DFT results

| formula | symmetry | case | method | remark | result |
|---|---|---|---|---|---|
| ordered Sc0.25Ga0.75N | Cm | electrons in the conduction band | HSE06 + SOC | - | thermoelectric power (TEP) at 900 K with doping of 1e+18 per cubic centimetre -450 uV/K; thermoelectric power (TEP) at 900 K with doping of 1e+19 per cubic centimetre -256 uV/K; thermoelectric power (TEP) at 900 K with doping of 1e+20 per cubic centimetre -97 uV/K |
| ZnAl2Se2S2 | C2 | holes | HSE06 + SOC | - | thermoelectric power (TEP) at 900 K with doping of 1e+18 per cubic centimetre 755 uV/K; thermoelectric power (TEP) at 900 K with doping of 1e+19 per cubic centimetre 557 uV/K; thermoelectric power (TEP) at 900 K with doping of 1e+20 per cubic centimetre 359 uV/K; thermoelectric power (TEP) at 900 K with doping of 1e+21 per cubic centimetre 163 uV/K |
| MgZnSe2 | I-42d | holes | r2SCAN + SOC | - | thermoelectric power (TEP) at 900 K with doping of 1e+18 per cubic centimetre 717 uV/K; thermoelectric power (TEP) at 900 K with doping of 1e+19 per cubic centimetre 519 uV/K; thermoelectric power (TEP) at 900 K with doping of 1e+20 per cubic centimetre 325 uV/K; thermoelectric power (TEP) at 900 K with doping of 1e+21 per cubic centimetre 154 uV/K |
| zinkosite (ZnSO4) | - | holes | HSE06 + SOC | - | thermoelectric power (TEP) at 900 K with doping of 1e+18 per cubic centimetre 806 uV/K; thermoelectric power (TEP) at 900 K with doping of 1e+19 per cubic centimetre 608 uV/K; thermoelectric power (TEP) at 900 K with doping of 1e+20 per cubic centimetre 409 uV/K; thermoelectric power (TEP) at 900 K with doping of 1e+21 per cubic centimetre 213 uV/K |
| BaSb2B4O12 | C2/c | electrons | HSE06 + SOC | - | thermoelectric power (TEP) at 900 K with doping of 1e+18 per cubic centimetre -591 uV/K; thermoelectric power (TEP) at 900 K with doping of 1e+19 per cubic centimetre -394 uV/K; thermoelectric power (TEP) at 900 K with doping of 1e+20 per cubic centimetre -205 uV/K; thermoelectric power (TEP) at 900 K with doping of 1e+21 per cubic centimetre -53 uV/K |
| orthorhombic LaYO3 | Pnma | holes | r2SCAN + SOC | - | thermoelectric power (TEP) at 900 K with doping of 1e+18 per cubic centimetre 847 uV/K; thermoelectric power (TEP) at 900 K with doping of 1e+19 per cubic centimetre 649 uV/K; thermoelectric power (TEP) at 900 K with doping of 1e+20 per cubic centimetre 451 uV/K; thermoelectric power (TEP) at 900 K with doping of 1e+21 per cubic centimetre 253 uV/K |
| Cs3B6H12S4Br | P63mc | holes | r2SCAN + SOC | The holes are so heavy that they may hop rather than move in bands, which the calculation assumes | thermoelectric power (TEP) at 900 K with doping of 1e+18 per cubic centimetre 796 uV/K; thermoelectric power (TEP) at 900 K with doping of 1e+19 per cubic centimetre 597 uV/K; thermoelectric power (TEP) at 900 K with doping of 1e+20 per cubic centimetre 399 uV/K; thermoelectric power (TEP) at 900 K with doping of 1e+21 per cubic centimetre 204 uV/K |
| Mg3SeS2 | Immm | holes | HSE06 + SOC | - | thermoelectric power (TEP) at 900 K with doping of 1e+18 per cubic centimetre 710 uV/K; thermoelectric power (TEP) at 900 K with doping of 1e+19 per cubic centimetre 512 uV/K; thermoelectric power (TEP) at 900 K with doping of 1e+20 per cubic centimetre 316 uV/K; thermoelectric power (TEP) at 900 K with doping of 1e+21 per cubic centimetre 144 uV/K |
| PtIn8O8 | Fm-3m | holes | HSE06 + SOC | - | thermoelectric power (TEP) at 900 K with doping of 1e+18 per cubic centimetre 812 uV/K; thermoelectric power (TEP) at 900 K with doping of 1e+19 per cubic centimetre 614 uV/K; thermoelectric power (TEP) at 900 K with doping of 1e+20 per cubic centimetre 415 uV/K; thermoelectric power (TEP) at 900 K with doping of 1e+21 per cubic centimetre 212 uV/K |
| SrBiVO5 | P-1 | electrons in the conduction band | r2SCAN + SOC | - | thermoelectric power (TEP) at 900 K with doping of 1e+18 per cubic centimetre -774 uV/K; thermoelectric power (TEP) at 900 K with doping of 1e+19 per cubic centimetre -576 uV/K; thermoelectric power (TEP) at 900 K with doping of 1e+20 per cubic centimetre -377 uV/K; thermoelectric power (TEP) at 900 K with doping of 1e+21 per cubic centimetre -175 uV/K |
| C3H9Li2NO7S | P-1 | holes | r2SCAN + SOC | The holes are so heavy that they may hop rather than move in bands, which the calculation assumes | thermoelectric power (TEP) at 900 K with doping of 1e+18 per cubic centimetre 871 uV/K; thermoelectric power (TEP) at 900 K with doping of 1e+19 per cubic centimetre 673 uV/K; thermoelectric power (TEP) at 900 K with doping of 1e+20 per cubic centimetre 474 uV/K; thermoelectric power (TEP) at 900 K with doping of 1e+21 per cubic centimetre 277 uV/K |
| K5AuAs2 | P63/mmc | electrons in the conduction band | r2SCAN + SOC | The undoped crystal's own electrons and holes change the coefficient by 10 μV/K or more up to 10¹⁸ per cm³ at 900 K, and the second set's often at heavier doping and lower temperature too. Those values hang on the gap, and on giving electrons and holes the same relaxation time. r2SCAN usually makes a gap too narrow. HSE06 gives these bands a gap of 1.00 eV | thermoelectric power (TEP) at 900 K with doping of 1e+18 per cubic centimetre -379 uV/K; thermoelectric power (TEP) at 900 K with doping of 1e+19 per cubic centimetre -291 uV/K; thermoelectric power (TEP) at 900 K with doping of 1e+20 per cubic centimetre -130 uV/K |